Simulation summary

| Crystal | System | Method | Remark | ΔE_B(Ga 1s, initial state) with respect to the pristine-film Ga average [eV] | Initial-state Ga 1s core-level binding energy shift relative to the same atom in the defect-free structure [eV] |
|---|---|---|---|---|---|
| non-crystalline InGaZnO4 | Ga atom (bonded to 5 O; 3.93 Å from the defect) at an O vacancy (charge +2; the missing O was bonded to 3 In and 1 Ga; nearest metals Ga at 2.2 Å, In at 2.2 Å, In at 2.3 Å, In at 2.6 Å and Ga at 3.4 Å) | r2SCAN | not checked against measurements; a learned potential made the glass; without the cell's charged background, about 0.2 eV higher per unit of positive charge; with the core hole its sign may differ | -0.17 | 0.01 |